Calculated properties

| crystal | space group | functional | result |
|---|---|---|---|
| Zr2Ni3Pt3 | Pmmm | r2SCAN meta-GGA | B$_{0}$ 213 GPa |
| AcTcPO | P4/nmm | r2SCAN meta-GGA | V/N 19.1 Å3/atom |